Simulation summary

Formula  Space group  System  Functional  Remark  Result
CoCuAl(110) surface  F$\bar{4}$3m, no. 216  5.8 Å film  GGA-PBE  doubtful  magnetization M 0.25 μB/atom
Cd$_{2}$HgS$_{3}$  P3m1, no. 156  point defect V$_\text{S}^{0}$ (site 2 of 6), 36-atom cell  GGA-PBEsol  -  average displacement of first-nearest-neighbor atoms away from the defect site -0.332 Å; largest host-atom relaxation distance 0.783 Å